Simulation summary

| Compound | Symmetry | System | Theory | Result |
|---|---|---|---|---|
| HfTe2 | P-3m1 | sheet, 3 layers | DFT (LDA) | DOS near E_F (about ±0.2 eV) 0.295 states/eV per atom |
| cubic HfP | Fm-3m, no. 225 | - | DFT-PBEsol | DOS near E_F (about ±0.2 eV) 0.411 states/eV per atom; Fermi velocity averaged over the Fermi surface 8.892 10⁵ m/s |